r2SCAN on HSE06 geometries predicts that Cl on O's site next to Ga on Zr's site in monoclinic ZrO2 (P21/c) (charge -1, spin 1/2, on the O site with 3 Zr at a mean 2.09 Å, about C1 symmetry, nucleus: Zr with 7 O at 2.05 to 2.30 Å, 3.29 Å from the atom with the most spin) (remark: hardly checked against measurements for such a metal; this charge is never the stable one; the orbital term is left out, and may be large; the isotropic part lacks core polarization; in a test radical the isotropic part was over 25% off the all-electron value) has a ⁹¹Zr anisotropic hyperfine coupling constant b (A∥ = a + 2b) of -1.10 MHz.